Simulation summary

With HSE, we obtain for LiAg2SO4F (P-42m, No. 111) (remark: doubtful: the cell and its end members may not have kept one structure) a mixing enthalpy with respect to P-43m Ag3SO4F and P-43m Li3SO4F of 27.26 meV atom⁻¹.